DFT results

orthorhombic Ca<sub>4</sub>PtZn<sub>3</sub> (Pmm2, no. 25) | DFT (r2SCAN) | ω<sub>p</sub> 3.93 eV | rms band velocity at the Fermi level 4.68 ×10⁵ m/s | ρ<sub>0λ</sub> product 16.6 ×10⁻¹⁶ Ω m² | lowest plasma frequency ω<sub>p</sub> 2.79 eV | largest principal value of ω<sub>p</sub> 4.89 eV | product of bulk resistivity and mean free path (ρ<sub>0λ</sub>) along the optimal axis 11.3 ×10⁻¹⁶ Ω m²
tetragonal Y<sub>4</sub>Ir<sub>3</sub>Au (P4/mmm, no. 123) | DFT (r2SCAN) | ω<sub>p</sub> 5.18 eV | rms band velocity at the Fermi level 6.72 ×10⁵ m/s | ρ<sub>0λ</sub> product 13.6 ×10⁻¹⁶ Ω m² | lowest plasma frequency ω<sub>p</sub> 5.10 eV | largest principal value of ω<sub>p</sub> 5.22 eV | product of bulk resistivity and mean free path (ρ<sub>0λ</sub>) along the optimal axis 13.2 ×10⁻¹⁶ Ω m²
orthorhombic DyPdGa (Pnma, no. 62) | DFT (r2SCAN) | ω<sub>p</sub> 3.84 eV | rms band velocity at the Fermi level 4.59 ×10⁵ m/s | ρ<sub>0λ</sub> product 16.1 ×10⁻¹⁶ Ω m² | lowest plasma frequency ω<sub>p</sub> 3.08 eV | largest principal value of ω<sub>p</sub> 4.17 eV | product of bulk resistivity and mean free path (ρ<sub>0λ</sub>) along the optimal axis 13.5 ×10⁻¹⁶ Ω m²
tetragonal Hf<sub>2</sub>Pt<sub>9</sub>Zn (P4/mmm, no. 123) | DFT (r2SCAN) | ω<sub>p</sub> 3.49 eV | rms band velocity at the Fermi level 3.76 ×10⁵ m/s | ρ<sub>0λ</sub> product 17.8 ×10⁻¹⁶ Ω m² | lowest plasma frequency ω<sub>p</sub> 3.28 eV | largest principal value of ω<sub>p</sub> 3.59 eV | product of bulk resistivity and mean free path (ρ<sub>0λ</sub>) along the optimal axis 16.4 ×10⁻¹⁶ Ω m²
Mg2In3Ga4 (P-1) | DFT (r2SCAN) | ω<sub>p</sub> 6.12 eV | rms band velocity at the Fermi level 9.30 ×10⁵ m/s | ρ<sub>0λ</sub> product 13.0 ×10⁻¹⁶ Ω m² | lowest plasma frequency ω<sub>p</sub> 4.97 eV | largest principal value of ω<sub>p</sub> 6.99 eV | product of bulk resistivity and mean free path (ρ<sub>0λ</sub>) along the optimal axis 10.5 ×10⁻¹⁶ Ω m²
orthorhombic Dy<sub>2</sub>OsB<sub>6</sub> (Pbam, no. 55) | DFT (r2SCAN) | ω<sub>p</sub> 1.63 eV | rms band velocity at the Fermi level 3.94 ×10⁵ m/s | ρ<sub>0λ</sub> product 78.2 ×10⁻¹⁶ Ω m² | lowest plasma frequency ω<sub>p</sub> 1.15 eV | largest principal value of ω<sub>p</sub> 1.85 eV | product of bulk resistivity and mean free path (ρ<sub>0λ</sub>) along the optimal axis 64.5 ×10⁻¹⁶ Ω m²
rhombohedral Y<sub>3</sub>MgSc<sub>3</sub>Se<sub>8</sub> (R-3m, no. 166) | DFT (r2SCAN) | ω<sub>p</sub> 3.91 eV | rms band velocity at the Fermi level 6.72 ×10⁵ m/s | ρ<sub>0λ</sub> product 22.6 ×10⁻¹⁶ Ω m² | lowest plasma frequency ω<sub>p</sub> 3.71 eV | largest principal value of ω<sub>p</sub> 4.00 eV | product of bulk resistivity and mean free path (ρ<sub>0λ</sub>) along the optimal axis 21.8 ×10⁻¹⁶ Ω m²
tetragonal Ta<sub>3</sub>Ge (P4<sub>2</sub>/n, no. 86) | DFT (r2SCAN) | ω<sub>p</sub> 1.69 eV | rms band velocity at the Fermi level 2.09 ×10⁵ m/s | ρ<sub>0λ</sub> product 39.4 ×10⁻¹⁶ Ω m² | lowest plasma frequency ω<sub>p</sub> 1.62 eV | largest principal value of ω<sub>p</sub> 1.83 eV | product of bulk resistivity and mean free path (ρ<sub>0λ</sub>) along the optimal axis 37.0 ×10⁻¹⁶ Ω m²
ZrNiCu (Cmcm) | DFT (r2SCAN) | ω<sub>p</sub> 4.59 eV | rms band velocity at the Fermi level 4.78 ×10⁵ m/s | ρ<sub>0λ</sub> product 12.0 ×10⁻¹⁶ Ω m² | lowest plasma frequency ω<sub>p</sub> 3.86 eV | largest principal value of ω<sub>p</sub> 5.14 eV | product of bulk resistivity and mean free path (ρ<sub>0λ</sub>) along the optimal axis 10.2 ×10⁻¹⁶ Ω m²
monoclinic La<sub>2</sub>ScHfAs<sub>4</sub> (P2/m, no. 10) | DFT (r2SCAN) | ω<sub>p</sub> 3.68 eV | rms band velocity at the Fermi level 7.23 ×10⁵ m/s | ρ<sub>0λ</sub> product 26.4 ×10⁻¹⁶ Ω m² | lowest plasma frequency ω<sub>p</sub> 3.58 eV | largest principal value of ω<sub>p</sub> 3.74 eV | product of bulk resistivity and mean free path (ρ<sub>0λ</sub>) along the optimal axis 25.7 ×10⁻¹⁶ Ω m²
cubic YAg<sub>3</sub>Ni<sub>4</sub>O<sub>12</sub> (Im-3, no. 204) | r2SCAN+U | ω<sub>p</sub> 2.60 eV | rms band velocity at the Fermi level 4.14 ×10⁵ m/s | ρ<sub>0λ</sub> product 33.0 ×10⁻¹⁶ Ω m² | transport spin polarisation 100 %
orthorhombic Ca<sub>3</sub>Mg (Cmcm, no. 63) | DFT (r2SCAN) | ω<sub>p</sub> 2.40 eV | rms band velocity at the Fermi level 3.19 ×10⁵ m/s | ρ<sub>0λ</sub> product 30.1 ×10⁻¹⁶ Ω m² | lowest plasma frequency ω<sub>p</sub> 2.01 eV | largest principal value of ω<sub>p</sub> 2.75 eV | product of bulk resistivity and mean free path (ρ<sub>0λ</sub>) along the optimal axis 23.1 ×10⁻¹⁶ Ω m²
Ag4Sb3S8 (R-3m) | DFT (r2SCAN) | ω<sub>p</sub> 2.44 eV | rms band velocity at the Fermi level 2.64 ×10⁵ m/s | ρ<sub>0λ</sub> product 23.2 ×10⁻¹⁶ Ω m² | lowest plasma frequency ω<sub>p</sub> 2.28 eV | largest principal value of ω<sub>p</sub> 2.52 eV | product of bulk resistivity and mean free path (ρ<sub>0λ</sub>) along the optimal axis 21.8 ×10⁻¹⁶ Ω m²
Mg2FePd9 (P4/mmm) | DFT (r2SCAN) | ω<sub>p</sub> 4.77 eV | rms band velocity at the Fermi level 3.92 ×10⁵ m/s | ρ<sub>0λ</sub> product 10.7 ×10⁻¹⁶ Ω m² | lowest plasma frequency ω<sub>p</sub> 4.26 eV | largest principal value of ω<sub>p</sub> 5.01 eV | product of bulk resistivity and mean free path (ρ<sub>0λ</sub>) along the optimal axis 9.60 ×10⁻¹⁶ Ω m²
Sc5Rh4Pd (P4/mmm) | DFT (r2SCAN) | ω<sub>p</sub> 4.27 eV | rms band velocity at the Fermi level 5.34 ×10⁵ m/s | ρ<sub>0λ</sub> product 16.2 ×10⁻¹⁶ Ω m² | lowest plasma frequency ω<sub>p</sub> 3.27 eV | largest principal value of ω<sub>p</sub> 5.77 eV | product of bulk resistivity and mean free path (ρ<sub>0λ</sub>) along the optimal axis 9.56 ×10⁻¹⁶ Ω m²
hexagonal VMoS<sub>4</sub> (P-6m2, no. 187) | r2SCAN+rVV10 | ω<sub>p</sub> 0.58 eV | rms band velocity at the Fermi level 1.32 ×10⁵ m/s | ρ<sub>0λ</sub> product 227 ×10⁻¹⁶ Ω m² | lowest plasma frequency ω<sub>p</sub> 0.28 eV | largest principal value of ω<sub>p</sub> 0.68 eV | product of bulk resistivity and mean free path (ρ<sub>0λ</sub>) along the optimal axis 162 ×10⁻¹⁶ Ω m²